## CH3CH(CH3)OH* decomposition to CH3C(CH3)OH* and H* on the (111) face of iridium carrying 3.1 acetylacetonate groups per square nanometer, 1.61 nm² cell, acac: acetylacetonate
harmonic transition-state theory on RPBE//rev-vdW-DF2 results
remark: the layer has a lower arrangement that the search missed; the layer rearranges into a higher form than its reference, and a lower one may exist; the search may have missed a lower arrangement of the layer; a lower path, on which other bonds change too, may exist; the barrier may be too low, as DFT didn't follow the whole path; may be too fast, as any rise to the separated fragments isn't counted; the reactant is unbound in this method, so this means little
log₁₀ of the forward rate constant kf (s⁻¹) at 200 °C: -5.2
log₁₀ of the forward rate constant kf (s⁻¹) at 300 °C: -2.1
log₁₀ of the forward rate constant kf (s⁻¹) at 400 °C: 0.1

## non-crystalline In–Ga–Zn oxide with [In]:[Ga]:[Zn] = 2:1:2, In atom (bonded to 5 O; 3.59 Å from the defect) at an O vacancy (charge 0; the missing O was bonded to 1 Ga and 3 Zn; nearest metals Zn at 1.2 Å, Ga at 1.9 Å, Zn at 2.3 Å, Zn at 2.6 Å and Zn at 3.6 Å)
HSE06 on r2SCAN geometries results
remark: such values missed their lab check, which had only other elements; a learned potential made the glass
¹¹⁵In quadrupole coupling C_Q (eQV_zz/h): 173 MHz

## the aqueous equilibrium [Ru(C2H8N2)(H2O)4]²⁺ ⇌ [Ru(C2H8N2)(OH)(H2O)3]⁺ + H⁺, ligand, in any protonation state: ethylenediamine
ωB97M-V/SMD//B3LYP-D4 with 12 explicit outer waters results
remark: this method missed its lab check; the method's mean absolute error on like measurements is 1.6 log units
acid dissociation constant (pKa) at 25 °C: 9.2
standard reaction Gibbs energy at 25 °C: 52.5 kJ/mol

## hydroxylated wurtzite ZnO(10-10), with 3.0 terminal OH, 3.0 bridging OH and 3.0 H2O per nm² of surface, Si atom (in C4H13N2Si; bonded to H and 2 N, and to O of the surface) of the adsorbed product of the step O-H* + SiH(NMe2)3 → O-SiH(NMe2)2* + HNMe2, θ = 0.75 nm⁻²
PBEsol ΔSCF on r2SCAN+rVV10 geometries results
remark: not checked against measurements; the product may have lower forms
Si 2p3/2 binding energy shift referenced to Si bonded to H and 3 N in gaseous SiH(NMe2)3: -0.52 eV

## amorphous La2Si2O7, reaction Si-O + HBr → Si-Br + H-O of one molecule with one Si-O bond, at one 1.66 Å bond picked for a low transition state, with the attacked Si bonded to 4 O, and the leaving O to 2 Si at an angle of 123° to the bond
rev-vdW-DF2 on r2SCAN+rVV10 geometries results
remark: not checked against measurements; a learned potential made the glass; other bonds change too; the search is unsure in glasses with a metal; the molecule is no longer intact at the start
energy of the unreacted molecule adjacent to the bond vs. the isolated molecule and guest-free glass: 0.91 eV

## near-interface V_O in the nitrided-SiO2-on-Si(001) system, a-SiO2 side, 4.0 Å from interface 1, site with 2 Si nearest neighbors
HSE06 results
remark: one site in one model; one charge is only metastable; this method missed its lab check
thermodynamic transition level ε(+2/0) relative to the Si valence band maximum: -0.74 eV
thermodynamic transition level (+2/0), energy below the conduction band minimum of Si: 1.87 eV
(+2/0) charge transition level above the a-SiO2 VBM: 3.05 eV
energy from the +2/0 transition level up to the amorphous SiO2 CBM: 4.42 eV
thermodynamic transition level ε(+1/0) relative to the Si valence band maximum: -1.69 eV
thermodynamic transition level (+1/0), energy below the conduction band minimum of Si: 2.82 eV

## Si interstitial near the SiO2/Si3N4 interface, depth 2.3 Å in amorphous Si3N4 measured from interface 1, bonds to 2 N in the +2 charge state and to 1 N and 3 Si in the -2 state
r2SCAN results
remark: one site in one model; includes a wider rearrangement of the stack; the defect moves or rebonds away from this site; not converged with the cell's size; the same calculation in HSE06 missed its lab check
U_eff (q = -1): 0.16 eV

## low-density amorphous structure of InGaZnO4 at 5.24 grams per cubic centimetre, Ga atom (neighbours O at 1.84, 1.84 and 1.89 Å; nearest metal Zn at 2.83 Å; 1.85 Å from the defect) with the most spin in its sphere at an O vacancy holding one H (charge 0; as H on metal; the missing O was bonded to 2 In, 1 Ga and 1 Zn; nearest metals Zn at 1.7 Å, Ga at 1.9 Å, In at 2.3 Å, In at 2.6 Å and In at 3.9 Å)
r2SCAN results
remark: not checked against measurements; a learned potential made the glass; this method's Ga and In couplings were 30 to 70% too small in two measured radicals; the isotropic part lacks core polarization; this form is never the stable one in HSE06
isotropic hyperfine parameter for ⁶⁹Ga: 1593 MHz
principal ⁶⁹Ga hyperfine coupling constant of smallest magnitude: 1534 MHz
principal value of A(⁶⁹Ga) with the second-largest magnitude: 1535 MHz
largest-magnitude principal value of the ⁶⁹Ga hyperfine tensor: 1712 MHz